DFT results

HSE03 run on rhombohedral MgB (space group R-3m) finished: calculated E_g = 0.0 eV